When the (11-20) surface plane of trigonal Ru<sub>3</sub>Nb<sub>2</sub>Ti in P-3m1 (6.6 Å slab) is calculated with HSE12 (remark: doubtful: it includes the strain energy of another functional's geometry), the surface energy γ is 2.33 J/m2.

We ran AM05 on neutral antisite lead on the cadmium sublattice in monoclinic PbCdK<sub>2</sub>O<sub>4</sub> in P2/m (32-atom supercell, elemental reference states) (remark: doubtful: it includes the strain energy of another functional's geometry) and found that its ΔE<sub>f</sub> is 0.44 eV.

When the (100) surface plane of orthorhombic Ag<sub>4</sub>SrGe<sub>2</sub> in Cmmm (8.8 Å slab) is calculated with DFT (PBEsol) (remark: doubtful), the electronic density of states near the Fermi level (within about 0.2 eV) is 0.407 states/eV per atom.

When the (100) surface plane of tetragonal MnCaSb<sub>2</sub> in P4/nmm (4.3 Å slab) is calculated with r2SCAN meta-GGA (remark: not the ground state; doubtful: it includes the strain energy of another functional's geometry), the surface energy γ is 0.54 J/m2.

When cubic InRhZrMg in F-43m is calculated with LDA+SOC, the hole effective mass (harmonic mean over directions) is 0.805 mₑ, the G<sub>VRH</sub> is 51.20 GPa, the VRH-averaged elastic modulus E is 136.6 GPa, the C<sub>11</sub> is 165.1 GPa and the C<sub>12</sub> is 122.4 GPa.

When monoclinic Ti<sub>5</sub>ZrC<sub>6</sub> in C2/m is calculated with HISS, the electronic density of states near the Fermi level (within about 0.4 eV) is 0.089 states/eV per atom.

When Se substituting for O (site 2 of 3) in BaSiO3 in P212121 (1 in 24) is calculated with GW (G0W0@r²SCAN), the computed largest gap near E<sub>F</sub> is 6.215 eV and the computed electronic gap between occupied and empty levels is 6.215 eV.

When the (11-20) surface plane of rhombohedral ZnHg<sub>3</sub>CdTe<sub>5</sub> in R3m (4.5 Å slab) is calculated with PET-OMat-S (machine-learned potential), the surface energy γ is 0.10 J/m2.

When the (001) surface plane of tetragonal MnScGe in I4/mmm (6.7 Å slab) is calculated with DFT (PBEsol), the surface energy γ is 0.97 J/m2.

We ran DFT (PBEsol) on a (100)-oriented film of Ni<sub>4</sub>Pt<sub>2</sub>Co (about 8 Å thick, orientation given in the ordered crystal's axes, with gold in place of the outermost platinum) and found that its average distance from each atom to its closest neighbor is 2.472 Å, its out-of-plane distance between the outermost atoms is 7.939 Å and its substituent–host NN distance in the slab is 2.593 Å.

When monoclinic NiCo<sub>3</sub>Ge<sub>8</sub> in C2 is calculated with HSE12s, the electronic density of states near the Fermi level (within about 0.4 eV) is 0.239 states/eV per atom.

We ran DFT (PBEsol) on the (100) surface plane of tetragonal Zn<sub>8</sub>Ir in I4/mmm (8.1 Å slab) and found that its surface energy γ is 1.07 J/m2.

We ran DFT (PBEsol) on a neutral lanthanum vacancy in tetragonal RhLaC<sub>2</sub> in P4<sub>1</sub> (32-atom simulation cell) and found that its computed electronic gap between occupied and empty levels is 0.000 eV.

When CdSiP<sub>2</sub> chalcopyrite is calculated with r²SCAN+D4, the average electron effective mass is 0.34 mₑ.

We ran r²SCAN+D3(BJ) on a neutral Li interstitial in Pt5S4Se6 in P3m1 (60-atom cell, from the pure elements) and found that its ΔE<sub>f</sub> is -1.22 eV.

When a silicon atom occupying an aluminum lattice site in hexagonal Al<sub>2</sub>Pt<sub>3</sub>Zr in P6<sub>3</sub>/mmc (site fraction 1/12) is calculated with r2SCAN meta-GGA, the lattice parameter along the a axis is 4.274 Å, the c-axis lattice parameter is 12.23 Å, the average of the 7 shortest interatomic distances from the doping site is 2.561 Å and the change in average atomic volume is -0.263 %.

We ran r²SCAN+D3(BJ) on a neutral zinc vacancy (site 1 of 3) in trigonal Zn<sub>3</sub>Cd<sub>4</sub>MgO<sub>8</sub> in P3m1 (48-atom supercell, elemental reference states) (remark: doubtful: it includes the strain energy of another functional's geometry) and found that its ΔE<sub>f</sub> is 5.98 eV.

When the (0001) surface plane of trigonal Ni<sub>2</sub>Rh<sub>7</sub> in P-31m (12.8 Å slab) is calculated with vdW-DF-C09, the electron work function is 5.30 eV.

When hexagonal IrB<sub>3</sub> in P6<sub>3</sub>/mmc is calculated with DFT-LDA, the electronic density of states near the Fermi level (within about 0.2 eV) is 0.416 states/eV per atom.

When the (100) surface of YCuSTe in P21/c (12.4 Å film) is calculated with HSE06 hybrid DFT, the computed band gap is 1.16 eV.

When the (100) surface plane of orthorhombic AlPt<sub>2</sub> in Pnma (5.4 Å slab) is calculated with r2SCAN meta-GGA, the average distance from each atom to its closest neighbor is 2.524 Å, the slab thickness d between the centres of the outermost atoms is 4.807 Å and the shortest interatomic contact is 2.489 Å.

We ran r2SCAN meta-GGA on the (101) surface of Cu2O in P43212 (10.5 Å film) (remark: doubtful: the cells may differ in a second way, such as a distortion that only some of them made, so their differences needn't come from the stated change) and found that its surface energy γ is 0.31 J/m2.

We ran DFT-LDA on monoclinic Bi<sub>2</sub>AsS<sub>2</sub> in C2/m (remark: doubtful: it includes the strain energy of another functional's geometry) and found that its E<sub>form</sub> is -0.30 eV/atom.

We ran DFT (PBEsol) on the (110) surface plane of rocksalt SnSe in Fm-3m (8.4 Å slab) and found that its computed E<sub>g</sub>^dir is 0.664 eV. Experimentally, bulk SnSe (Pnma) has a smallest direct gap of 1.3 eV (bulk).

When an aluminum atom occupying a nickel lattice site in tetragonal HfNiP<sub>2</sub> in P4/nmm (site fraction 1/8) is calculated with DFT (PBEsol) (remark: doubtful), the substitution energy E<sub>sub</sub> is 0.85 eV.

We ran HSE06 hybrid DFT on a gallium atom occupying an indium lattice site (site 2 of 3) in hexagonal In<sub>2</sub>Pt<sub>3</sub> in P6<sub>3</sub>/mmc (site fraction 1/16) and found that its electronic density of states near the Fermi level (within about 0.4 eV) is 0.153 states/eV per atom.

We ran HSE12s on a neutral oxygen interstitial defect in rhombohedral In<sub>8</sub>P<sub>3</sub>As<sub>5</sub> in R3m (48-atom simulation cell) and found that its computed largest gap near E<sub>F</sub> is 0.751 eV and its computed electronic gap between occupied and empty levels is 0.751 eV.

When the (10-11) surface plane of hexagonal Hg in P6<sub>3</sub>/mmc (10.0 Å slab) is calculated with mBEEF (remark: doubtful: it includes the strain energy of another functional's geometry), the surface energy γ is -0.05 J/m2.

When a rhenium atom occupying a tantalum lattice site in wolframite-type TaScO<sub>4</sub> in P2/c (site fraction 1/4) is calculated with HSE06 hybrid DFT, the computed largest gap near E<sub>F</sub> is 2.001 eV, the computed electronic gap between occupied and empty levels is 1.801 eV and the total spin moment m<sub>s</sub> of the cell is 2 μB.

When the (100) surface plane of tetragonal NbYSi in P4/nmm (11.9 Å slab) is calculated with DFT-LDA, the electronic density of states near the Fermi level (within about 0.2 eV) is 1.048 states/eV per atom.

We ran r²SCAN+SOC on a carbon atom occupying a sulfur lattice site in NiAs-type TiS (site fraction 1/18) and found that its electronic density of states near the Fermi level (within about 0.4 eV) is 0.632 states/eV per atom.

When neutral antisite manganese on the phosphorus sublattice in triclinic MnAg<sub>3</sub>P<sub>2</sub>O<sub>8</sub> in P-1 (42-atom simulation cell) is calculated with HSE06 hybrid DFT, the computed largest gap near E<sub>F</sub> is 2.515 eV, the computed electronic gap between occupied and empty levels is 2.515 eV, the total spin moment m<sub>s</sub> of the cell is 14 μB and the largest single-site spin moment (m<sub>max</sub>) is 3.509 μB.